compound  space group  method  result
orthorhombic Ba2 H1 Pa1 S5  Cmc2$_1$, No. 36  r²SCAN+rVV10  mean Bader charge on barium atoms 1.49 e; mean Bader charge on protactinium atoms 2.32 e; mean Bader charge on hydrogen atoms 0.01 e; mean Bader charge on sulfur atoms -1.06 e
orthorhombic Co1 Na1 O4 Pa1  Imma, No. 74  r²SCAN+U  mean Bader charge on sodium atoms 0.88 e; mean Bader charge on cobalt atoms 1.38 e; mean Bader charge on protactinium atoms 2.89 e; mean Bader charge on oxygen atoms -1.28 e